Calculated properties

DD-PBE0 on HSE06 geometries predicts that the complex formed by Be at the B position and Mg at the B position in cubic boron nitride (charge -1, spin 1/2, about Cs symmetry, nucleus: B with 4 N at 1.53 to 1.57 Å, 2.75 Å from the atom with the most spin, mean of 2 alike) has a ¹¹B Fermi contact term A_iso of -5.43 MHz, an axial part b of the boron-11 hyperfine tensor (where A∥ = a + 2b) of 0.79 MHz, a boron-11 quadrupole coupling constant (QCC) of -0.39 MHz and an integrated spin magnetization in the atom's Voronoi volume of -0.004 electrons.